Formula	Case	Theory	Result
third intermediate in the aqueous cleavage of the Si-N bond of SiH2(NH2)-NHSiH3 (a cluster model of hydrogen-rich nitride or polysilazane) by water	3 further explicit waters, in pure water, associative path; at this point: adduct	B3LYP-D4/C-PCM	internuclear distance of the scissile Si–N bond to the leaving group 2.106 Å; length of the new Si-O bond 1.607 Å; angle between the newly formed bond and the leaving-group bond 92 deg
the fourth transition state in the aqueous cleavage of the Si-N bond of SiF3-N(SiH3)2 (a cluster model of silicon nitride) by water (helped by NH3)	3 further explicit waters, etchant at 1 mol/L, associative path; at this point: Si-N breaks and H transfer	B3LYP-D4/C-PCM	internuclear distance of the scissile Si–N bond to the leaving group 2.049 Å; magnitude of the imaginary frequency ν‡ 759 cm-1
first intermediate in the aqueous cleavage of the Si-N bond of Si(OH)3-NH2 (a cluster model of silicon nitride) by acid hydrolysis with H3O⁺	4 further explicit waters, etchant at 1 mol/L, associative path; at this point: adduct	B3LYP-D4/C-PCM	internuclear distance of the scissile Si–N bond to the leaving group 1.930 Å
first transition state for Si-N bond cleavage in the silicon nitride cluster model SiH(OH)$_{2}$-NHSiH$_{3}$ by H$_{3}$PO$_{4}$ in water	3 further explicit waters, etchant at 1 mol/L, associative path; at this point: Si-O forms and H transfer	B3LYP-D4/C-PCM	internuclear distance of the scissile Si–N bond to the leaving group 1.973 Å; magnitude of the imaginary frequency ν‡ 587 cm-1; forming Si–O bond distance 1.942 Å; ∠(incoming group···central atom–leaving group) 177 deg
fourth transition state in the aqueous cleavage of the Si-N bond of Si(NH2)3-N(SiH3)2 (a cluster model of silicon nitride) by H3PO4 with H3O⁺	3 further explicit waters, etchant at 1 mol/L, its parts already together, associative path; at this point: H transfer	B3LYP-D4/C-PCM	internuclear distance of the scissile Si–N bond to the leaving group 1.804 Å; magnitude of the imaginary frequency ν‡ 796 cm-1
first intermediate in the aqueous cleavage of the Si-N bond of SiF3-NHSiH3 (a cluster model of silicon nitride) by HF with acetic acid	3 further explicit waters, etchant at 1 mol/L, its parts already together, associative path; at this point: adduct	B3LYP-D4/C-PCM	internuclear distance of the scissile Si–N bond to the leaving group 1.711 Å
the third transition state in the aqueous cleavage of the Si-N bond of Si(OH)2F-NHSiH3 (a cluster model of silicon nitride) by water	3 further explicit waters, in pure water, associative path; at this point: H transfer	B3LYP-D4/C-PCM	internuclear distance of the scissile Si–N bond to the leaving group 1.810 Å; magnitude of the imaginary frequency ν‡ 661 cm-1
first transition state in the aqueous cleavage of the Si-N bond of Si(NH2)2(OH)-N(SiH3)2 (a cluster model of silicon nitride) by water	3 further explicit waters, in pure water, associative path; at this point: Si-O forms and 2 H transfers	B3LYP-D4/C-PCM	internuclear distance of the scissile Si–N bond to the leaving group 1.756 Å; magnitude of the imaginary frequency ν‡ 830 cm-1; forming Si–O bond distance 2.090 Å; ∠(incoming group···central atom–leaving group) 90 deg
first transition state in the aqueous cleavage of the Si-N bond of SiCl(OH)2-NHSiH3 (a cluster model of nitride with leftover Cl) by F⁻	3 further explicit waters, etchant at 1 mol/L, associative path; at this point: Si-F forms	B3LYP-D4/C-PCM	internuclear distance of the scissile Si–N bond to the leaving group 1.706 Å; magnitude of the imaginary frequency ν‡ 124 cm-1; forming Si–F bond distance 2.388 Å; ∠(incoming group···central atom–leaving group) 78 deg
sixth intermediate in the aqueous cleavage of the Si-N bond of Si(NH2)2F-N(SiH3)2 (a cluster model of silicon nitride) by water (helped by H3PO4)	3 further explicit waters, etchant at 1 mol/L, associative path; at this point: adduct	B3LYP-D4/C-PCM	internuclear distance of the scissile Si–N bond to the leaving group 1.994 Å
the fourth intermediate in the aqueous cleavage of the Si-N bond of Si(NH2)3-NHSiH3 (a cluster model of silicon nitride) by acid hydrolysis with H3O⁺	3 further explicit waters, etchant at 1 mol/L, associative path; at this point: adduct	B3LYP-D4/C-PCM	internuclear distance of the scissile Si–N bond to the leaving group 1.784 Å
first intermediate of Si-N bond cleavage by H$_{2}$PO$_{4}$⁻ in the silicon nitride cluster model Si(NH$_{2}$)$_{3}$-N(SiH$_{3}$)$_{2}$ in aqueous solution	3 further explicit waters, etchant at 1 mol/L, associative path; at this point: adduct	B3LYP-D4/C-PCM	internuclear distance of the scissile Si–N bond to the leaving group 1.819 Å; length of the new Si-O bond 1.695 Å; angle between the newly formed bond and the leaving-group bond 91 deg
second transition state in the aqueous cleavage of the Si-N bond of Si(OH)3-NHSi(OH)3 (a cluster model of silicon nitride) by HF with H3O⁺	3 further explicit waters, etchant at 1 mol/L, its parts already together, associative path; at this point: Si-N breaks	B3LYP-D4/C-PCM	internuclear distance of the scissile Si–N bond to the leaving group 2.392 Å; magnitude of the imaginary frequency ν‡ 154 cm-1
the second transition state in the aqueous cleavage of the Si-N bond of Si(OH)3-NHSiH3 (a cluster model of silicon nitride) by water (helped by H2PO4⁻)	3 further explicit waters, etchant at 1 mol/L, associative path; at this point: H transfer	B3LYP-D4/C-PCM	internuclear distance of the scissile Si–N bond to the leaving group 2.000 Å; magnitude of the imaginary frequency ν‡ 641 cm-1
sixth transition state in the aqueous cleavage of the Si-N bond of Si(NH2)3-NHSi(OH)3 (a cluster model of silicon nitride) by HF with H3O⁺	3 further explicit waters, etchant at 1 mol/L, its parts already together, associative path; at this point: 2 H transfers	B3LYP-D4/C-PCM	internuclear distance of the scissile Si–N bond to the leaving group 1.975 Å; magnitude of the imaginary frequency ν‡ 1023 cm-1
fourth intermediate in the aqueous cleavage of the Si-N bond of Si(NH2)2(OH)-NHSiH3 (a cluster model of silicon nitride) by F⁻ with NH4⁺	3 further explicit waters, etchant at 1 mol/L, its parts already together, associative path; at this point: adduct	B3LYP-D4/C-PCM	internuclear distance of the scissile Si–N bond to the leaving group 1.978 Å; length of the new Si-F bond 1.664 Å; angle between the newly formed bond and the leaving-group bond 86 deg